formula & system & theory & remark & equilibrium charge state over the entire bandgap of amorphous In$_{2}$O$_{3}$ [e] \\
\hline
O vacancy with added H near the amorphous HfO$_{2}$/amorphous In$_{2}$O$_{3}$ interface & 0.6 Å into the amorphous In2O3 from interface 1 & HSE06 hybrid DFT & one site in one model; shallow levels aren't counted; the passivant doesn't stay bonded at the defect; includes a wider rearrangement of the stack & 3 \\